First-principles data

1. tetragonal BaSr2Zn [I4/mmm]: r²SCAN density of states within about 0.4 eV of the Fermi energy 0.969 states/eV per atom, maximum zone-centre vibrational frequency of the computational cell 107.9 cm^-1, E_mix (ref. Sr3Zn and Ba3Zn, both P4/mmm) -8.811 meV/atom